DFT results

- orthorhombic CuGa2Pd3 [Ibam, No. 72]: r²SCAN electrons per atom (filled shells, Pd 4d) 9.3, band centre from the Fermi level (filled shells, Pd 4d) -3.08 eV, electrons per atom (filled shells, Cu 3d) 9.7, band centre from the Fermi level (filled shells, Cu 3d) -2.84 eV, electrons per atom (filled shells, Ga 4s) 1.2, band centre from the Fermi level (filled shells, Ga 4s) -6.85 eV